Computed values

| Compound | Symmetry | Case | Method | Remark | Result |
|---|---|---|---|---|---|
| Bi2TiMoO8 (bismuth titanium molybdenum oxide) | No. 5 | neutral O-site vacancy (site 2 of 4), supercell size: 24 atoms | DFT (PBE) | doubtful | total spin magnetic moment of the cell 0.103 μB; maximum local spin moment 0.041 μB |
| InGa3Al2N6 (indium gallium aluminum nitride) | No. 115 | Hg dopant on an In site, 1/4 substitution | DFT (PBEsol) | doubtful | total spin magnetic moment of the cell 0.335 μB; maximum local spin moment 0.056 μB |
| TaCl2I2 | No. 71 | neutral interstitial Cu, supercell size: 30 atoms | DFT-LDA | doubtful: the moment doesn't fit the electron count, so bands are partly filled on this k-mesh | total spin magnetic moment of the cell 0.708 μB; maximum local spin moment 0.158 μB |
| ZrSn3S8 (zirconium tin sulfide) | No. 12 | Sb dopant on a S site (site 3 of 4), 12.5% Sb doping | rev-vdW-DF2 | doubtful | total spin magnetic moment of the cell 0.197 μB; maximum local spin moment 0.027 μB |
| rutile-type MgF2 | - | neutral F-site vacancy, supercell size: 24 atoms | DFT (PBE) | - | total spin magnetic moment of the cell 1 μB; maximum local spin moment 0.038 μB |
| Li2TaNbO6 (lithium tantalum niobium oxide) | No. 146 | neutral Li-site vacancy (site 2 of 2), supercell size: 40 atoms | vdW-DF-C09 | - | total spin magnetic moment of the cell 1 μB; maximum local spin moment 0.131 μB |
| ordered GaP0.75As0.25 | No. 166 | Si dopant on an As site, 1/4 substitution | DFT (PBE) | doubtful | total spin magnetic moment of the cell 0.362 μB; maximum local spin moment 0.036 μB |
| Cd2ZnS3 (cadmium zinc sulfide) | No. 36 | neutral Cd-site vacancy (site 2 of 2), supercell size: 24 atoms | DFT (PBE) | doubtful: the moment doesn't fit the electron count, so bands are partly filled on this k-mesh | total spin magnetic moment of the cell 1.444 μB; maximum local spin moment 0.194 μB |
| Li5PCl2 | P2/m | neutral Li vacancy (site 3 of 5), 32-atom cell | DFT (PBE) | doubtful | total spin magnetic moment of the cell 0.253 μB; maximum local spin moment 0.022 μB |
| ordered Ge0.5Si2.5N4 | No. 82 | Sb dopant on a Si site (site 2 of 2), 1/10 substitution | revPBE | - | total spin magnetic moment of the cell 1 μB; maximum local spin moment 0.364 μB |
| AgFeMo2O8 (silver iron molybdenum oxide) | No. 3 | neutral interstitial Cu, supercell size: 24 atoms | DFT (PBE) | not the ground state | total spin magnetic moment of the cell 9 μB; maximum local spin moment 3.440 μB |
| C15 TaCo2 | Fd-3m | Zr substituting for Ta, 1 in 8 | rSCAN | doubtful | total spin magnetic moment of the cell 23.21 μB |
| HfAsI | No. 156 | neutral As-site vacancy, -1% biaxial strain in the (0001) plane of the ordered structure, 27-atom supercell | PBE+D3(BJ) | doubtful: the moment doesn't fit the electron count, so bands are partly filled on this k-mesh | total spin magnetic moment of the cell 0.745 μB; maximum local spin moment 0.068 μB |
| 2H-WSe2 | No. 194 | neutral W-site vacancy, supercell size: 24 atoms | r²SCAN+rVV10 | doubtful: the moment doesn't fit the electron count, so bands are partly filled on this k-mesh | total spin magnetic moment of the cell 1.875 μB; maximum local spin moment 0.290 μB |
| In6AsSb5 | No. 156 | neutral Sb-on-In antisite (site 6 of 6), supercell size: 36 atoms | r²SCAN0 | - | total spin magnetic moment of the cell 0.003 μB; maximum local spin moment 0.001 μB |
| SiO2 | No. 1 | Bi dopant on a Si site (site 3 of 4), 25% Bi doping | DFT (PBEsol) | - | total spin magnetic moment of the cell 1 μB; maximum local spin moment 0.244 μB |
| ordered Ge0.25Si0.75 | No. 156 | neutral interstitial H, supercell size: 48 atoms | DFT (PBEsol) | doubtful: the moment doesn't fit the electron count, so bands are partly filled on this k-mesh | total spin magnetic moment of the cell 0.522 μB; maximum local spin moment 0.007 μB |
| TaNbO5 (tantalum niobium oxide) | No. 11 | Mo dopant on a Ta site, 1/4 substitution | vdW-DF2 | doubtful | total spin magnetic moment of the cell 0.191 μB; maximum local spin moment 0.119 μB |
| wurtzite GaN | P63mc | neutral N interstitial, 36-atom cell | PBE+D3(BJ) | - | total spin magnetic moment of the cell 1 μB; maximum local spin moment 0.330 μB |
| YScInN3 (yttrium scandium indium nitride) | No. 44 | Ba dopant on an Y site, 1/5 substitution | mBJ | - | total spin magnetic moment of the cell 1 μB; maximum local spin moment 0.211 μB |
| GaSe | - | neutral Ga-on-Se antisite in a sheet, 36-atom cell | HSEsol | doubtful | total spin magnetic moment of the cell 1 μB |
| Sc3In2AlN6 (scandium indium aluminum nitride) | No. 99 | neutral In-site vacancy (site 2 of 2), supercell size: 48 atoms | DFT (PBE) | doubtful: the moment doesn't fit the electron count, so bands are partly filled on this k-mesh | total spin magnetic moment of the cell 1.11 μB; maximum local spin moment 0.111 μB |
| Sb2AsPO10 | No. 5 | Mo dopant on a Sb site, 1/4 substitution | DFT-LDA | doubtful | total spin magnetic moment of the cell 0.000 μB; maximum local spin moment 0.000 μB |
| Li4AlTaO6 (lithium aluminum tantalum oxide) | No. 38 | neutral Al-on-Li antisite (5-fold site), supercell size: 36 atoms | DFT (PBEsol) | doubtful: the moment doesn't fit the electron count, so bands are partly filled on this k-mesh | total spin magnetic moment of the cell 1.007 μB; maximum local spin moment 0.526 μB |
| Sr2HfTiO6 | I4/m | Bi substituting for Ti, 1 in 4 | LDA+U | doubtful | total spin magnetic moment of the cell 0.073 μB; maximum local spin moment 0.015 μB |
| ordered Sn0.5Si0.5O2 | No. 4 | N dopant on an O site (site 3 of 8), 1/16 substitution | DFT (PBEsol) | doubtful | total spin magnetic moment of the cell 1 μB |
| NaFeO2 (sodium iron oxide) | No. 12 | Zn dopant on a Na site, 1/8 substitution | LDA+U | - | total spin magnetic moment of the cell 1 μB; maximum local spin moment 4.173 μB |
| YMn2O4 | C2/c | Fe substituting for Mn (site 1 of 2), 25% Fe | DFT (PBE) | not the ground state | total spin magnetic moment of the cell 17 μB; maximum local spin moment 4.394 μB |
| Ga5AlP6 (gallium aluminum phosphide) | No. 156 | neutral Ga-on-P antisite (site 2 of 6), supercell size: 36 atoms | PBEsol+D3(BJ) | - | total spin magnetic moment of the cell 0.001 μB; maximum local spin moment 0.000 μB |
| ordered Sc0.5In0.5N | No. 25 | C dopant on a N site (site 5 of 6), 16.7% C doping | LDA (VWN) | doubtful | total spin magnetic moment of the cell 0.045 μB; maximum local spin moment 0.021 μB |
| argutite (GeO2) | - | neutral Ge-site vacancy, supercell size: 24 atoms | DFT-LDA | doubtful: the moment doesn't fit the electron count, so bands are partly filled on this k-mesh | total spin magnetic moment of the cell 3.639 μB; maximum local spin moment 0.475 μB |
| Mg6S2Se3Te | No. 156 | Cl dopant on a S site (site 1 of 2), 1/6 substitution | DFT (PBEsol) | doubtful: the moment doesn't fit the electron count, so bands are partly filled on this k-mesh | total spin magnetic moment of the cell 0.778 μB; maximum local spin moment 0.022 μB |